formula, space group, case, theory, result
TaTi2C3, #71, +4.5% shear strain between [001] and [100], PBE, mean distance to the nearest neighbour 2.131 Å; shortest distance from Ti to its first shell of neighbours 2.117 Å; longest distance from Ti to its first shell of neighbours 2.249 Å
NbMoN2, #164, "+2.4% biaxial strain in the (10-10) plane, other dimensions held", PBE, mean distance to the nearest neighbour 2.230 Å; shortest distance from Mo to its first shell of neighbours 2.220 Å; longest distance from Mo to its first shell of neighbours 2.229 Å
Na3Cu3NAs, #47, on the lattice of Ag3Cu3NAs, PBE, mean distance to the nearest neighbour 2.151 Å; mean distance from the Na site to its 2 nearest neighbours 2.376 Å
Hf4Se3S5, -, "sheet, +1.2% biaxial strain in its plane", PBEsol, mean distance to the nearest neighbour 2.569 Å; height between the outermost atoms 3.209 Å; shortest distance from Se to its first shell of neighbours 2.660 Å; longest distance from Se to its first shell of neighbours 2.675 Å
Ti2Ni2GeSi3, #6, "+2% uniaxial strain along [100], other dimensions held", PBE, mean distance to the nearest neighbour 2.437 Å; shortest distance from Ni to its first shell of neighbours 2.318 Å; longest distance from Ni to its first shell of neighbours 2.522 Å
Ge9Si, #160, +2.25% shear strain between [1-100] and [0001], LDA, mean distance to the nearest neighbour 2.417 Å; shortest distance from Ge to its first shell of neighbours 2.386 Å; longest distance from Ge to its first shell of neighbours 2.442 Å
GaAl, #166, "+3% biaxial strain in the (10-10) plane, other dimensions held", PBE, mean distance to the nearest neighbour 2.926 Å; shortest distance from Ga to its first shell of neighbours 2.926 Å; longest distance from Ga to its first shell of neighbours 3.063 Å
AlGa5Se6, -, "sheet, +1.5% biaxial strain in its plane", PBE, mean distance to the nearest neighbour 2.486 Å; height between the outermost atoms 4.796 Å; shortest distance from Ga to its first shell of neighbours 2.482 Å; longest distance from Ga to its first shell of neighbours 2.539 Å
LuF3, #164, +3% shear strain between [1-100] and [11-20], PBEsol, mean distance to the nearest neighbour 2.193 Å; shortest distance from Lu to its first shell of neighbours 2.135 Å; longest distance from Lu to its first shell of neighbours 2.310 Å
GaAs, Fm-3m, on the lattice of InAs, PBE, mean distance to the nearest neighbour 2.875 Å; mean distance from the Ga site to its 6 nearest neighbours 2.875 Å
FeSe, #129, on the lattice of FeTe, rVV10, mean distance to the nearest neighbour 2.328 Å; mean distance from the Se site to its 4 nearest neighbours 2.328 Å
Ca2TiVO6, #123, on the lattice of Sr2TiVO6, r2SCAN, mean distance to the nearest neighbour 2.094 Å; mean distance from the Ca site to its 12 nearest neighbours 2.744 Å